| formula | space group | system | functional | remark | result |
|---|---|---|---|---|---|
| O₃SiZn ilmenite | - | Au substituting for Zn (AuZn), substituted fraction x = 1/8 | DFT (r2SCAN) | - | total spin moment per cell 1 μ_B; highest spin moment of any atom 0.505 μ_B |
| KMgCuS2 | P2/c | neutral Cu vacancy, 40-atom cell | r2SCAN+D3(BJ) | - | total spin moment per cell 1 μ_B; highest spin moment of any atom 0.353 μ_B |
| CsUZrTe5 | Pmma | neutral U vacancy, 32-atom cell | DFT-PBEsol | doubtful | total spin moment per cell 3.442 μ_B |
| O₈SiTi₃ | Cm, no. 8 | neutral Ti self-interstitial (Tiᵢ), 36-atom simulation cell | r2SCAN+D3(BJ) | - | total spin moment per cell 2 μ_B; highest spin moment of any atom 0.939 μ_B |
| Bi₂O₅Sr₂ | P2₁/c, no. 14 | neutral vacancy on the Bi sublattice (VBi), 36-atom simulation cell | DFT-PBEsol | - | total spin moment per cell 1 μ_B; highest spin moment of any atom 0.692 μ_B |
| stishovite (O₂Si) | P4₂/mnm, no. 136 | Cr substituting for Si (CrSi), substituted fraction x = 1/16 | r2SCAN+rVV10 | - | total spin moment per cell 2 μ_B; highest spin moment of any atom 1.775 μ_B |
| MoNNa₅O₄ | Cmcm, no. 63 | C substituting for N (CN), substituted fraction x = 1/4 | DFT (LDA) | - | total spin moment per cell 1 μ_B |
| Cs₂LiO₄P | Cmc2₁, no. 36 | neutral vacancy on the Li sublattice (VLi), 32-atom simulation cell | DFT-PBEsol | - | total spin moment per cell 1 μ_B; highest spin moment of any atom 0.127 μ_B |
| N₂Pt | Pa3̄, no. 205 | Mo substituting for Pt (MoPt), substituted fraction x = 1/16 | DFT (r2SCAN) | doubtful: the moment doesn't fit the electron count, so bands are partly filled on this k-mesh | total spin moment per cell 2.464 μ_B; highest spin moment of any atom 1.623 μ_B |
| MgNi2O4 | Cmcm | neutral Ni vacancy, 42-atom cell | hybrid DFT (HSE06) | - | total spin moment per cell 8 μ_B; highest spin moment of any atom 1.269 μ_B |
| hexagonal In₂S₄Zn | P3̄m1, no. 164 | As substituting for S (AsS) (site 1 of 4), substituted fraction x = 1/24 | optPBE-vdW | doubtful: the moment doesn't fit the electron count, so bands are partly filled on this k-mesh | total spin moment per cell 0.778 μ_B; highest spin moment of any atom 0.109 μ_B |
| BaMg2S3 | Immm | neutral Mg vacancy, 30-atom cell | vdW-DF2 | doubtful: the moment doesn't fit the electron count, so bands are partly filled on this k-mesh | total spin moment per cell 1.636 μ_B; highest spin moment of any atom 0.207 μ_B |
| MgO₃Zn₂ | I4̄m2, no. 119 | neutral vacancy on the Mg sublattice (VMg), 30-atom simulation cell | DFT-PBEsol | - | total spin moment per cell 1.999 μ_B; highest spin moment of any atom 0.223 μ_B |
| Br₂LuS₂Sc | - | neutral vacancy on the Lu sublattice (VLu) in a sheet, 36-atom simulation cell | r2SCAN+D3(BJ) | doubtful: the moment doesn't fit the electron count, so bands are partly filled on this k-mesh | total spin moment per cell 2.005 μ_B; highest spin moment of any atom 0.602 μ_B |
| Ca3Mg2Cu2P4 | P-3m1 | neutral Cu vacancy, 33-atom cell | DFT (r2SCAN) | doubtful | total spin moment per cell 0.250 μ_B; highest spin moment of any atom 0.032 μ_B |
| I₄MgV | - | neutral vacancy on the I sublattice (v_I) (next to 1 Mg and 2 V) in a sheet, 36-atom simulation cell | DFT (r2SCAN) | - | total spin moment per cell 19 μ_B; highest spin moment of any atom 3.002 μ_B |
| CoGa₂Ir | P4/mmm, no. 123 | Cu substituting for Co (CuCo), substituted fraction x = 1/8 | DFT-PBEsol | doubtful | total spin moment per cell 0.000 μ_B |
| Ba₅Co₅O₁₄ | P3̄m1, no. 164 | La substituting for Ba (LaBa) (6-fold site), substituted fraction x = 1/5 | DFT (r2SCAN) | - | total spin moment per cell 10 μ_B; highest spin moment of any atom 2.811 μ_B |
| As₄BGa₃ | P1, no. 1 | Te substituting for B (TeB), substituted fraction x = 1/4 | DFT-PBEsol | - | total spin moment per cell 0.994 μ_B; highest spin moment of any atom 0.182 μ_B |
| AlGa₆InN₈ | F4̄3m, no. 216 | neutral vacancy on the N sublattice (VN) (next to 1 Al and 3 Ga), 32-atom simulation cell | EV93 | doubtful: the moment doesn't fit the electron count, so bands are partly filled on this k-mesh | total spin moment per cell 0.774 μ_B; highest spin moment of any atom 0.112 μ_B |
| RbLi2InCl6 | R-3 | neutral H interstitial, 30-atom cell | DFT (r2SCAN) | - | total spin moment per cell 1 μ_B; highest spin moment of any atom 0.315 μ_B |
| 2H-CuO₂Sc | P6₃/mmc, no. 194 | Cr substituting for Sc (CrSc), doped with 25% chromium | DFT-PBEsol | - | total spin moment per cell 3 μ_B; highest spin moment of any atom 2.879 μ_B |
| 4Hb-Se₂Ta | - | Ni substituting for Ta (NiTa) (site 2 of 2), substituted fraction x = 1/12 | DFT-PBEsol | doubtful | total spin moment per cell 0.000 μ_B |
| AgBC₄N₄ | P4̄3m, no. 215 | Cr substituting for B (CrB), substituted fraction x = 1/4 | WC | - | total spin moment per cell 3 μ_B; highest spin moment of any atom 2.749 μ_B |
| LuO₆Sc₂Y | R3, no. 146 | neutral vacancy on the Sc sublattice (VSc) (site 2 of 2), 40-atom simulation cell | DFT-PBEsol | - | total spin moment per cell 3 μ_B; highest spin moment of any atom 0.459 μ_B |
| Ca₆OSn₂ | Fm3̄m, no. 225 | Mn substituting for Sn (MnSn), substituted fraction x = 1/8 | optPBE-vdW | doubtful: the moment doesn't fit the electron count, so bands are partly filled on this k-mesh | total spin moment per cell 4.002 μ_B; highest spin moment of any atom 3.976 μ_B |
| CaLiMgN₃Si | C2/m, no. 12 | O substituting for N (ON) (4-fold site), substituted fraction x = 1/12 | DFT-PBEsol | - | total spin moment per cell 1 μ_B; highest spin moment of any atom 0.058 μ_B |
| MgO₇Zn₆ | R3, no. 146 | neutral vacancy on the Zn sublattice (VZn) (site 1 of 2), 28-atom simulation cell | DFT (r2SCAN) | - | total spin moment per cell 2 μ_B; highest spin moment of any atom 0.299 μ_B |
| CuPN2 | I-42d | Se substituting for N, 1 in 20 | WC | - | total spin moment per cell 0.930 μ_B; highest spin moment of any atom 0.179 μ_B |
| AlLiMo₂O₈ | P1̄, no. 2 | Ta substituting for Mo (TaMo) (site 1 of 2), substituted fraction x = 1/8 | PBEsol+U | - | total spin moment per cell 1 μ_B; highest spin moment of any atom 0.660 μ_B |
| F₆PbPd | R3̄, no. 148 | O substituting for F (OF), substituted fraction x = 1/24 | vdW-DF-cx | - | total spin moment per cell 1 μ_B; highest spin moment of any atom 0.599 μ_B |
| Cl₆KLaNa₂ | R3, no. 146 | Pb substituting for Na (PbNa) (site 1 of 2), substituted fraction x = 1/6 | r2SCAN+D3(BJ) | - | total spin moment per cell 1 μ_B; highest spin moment of any atom 0.294 μ_B |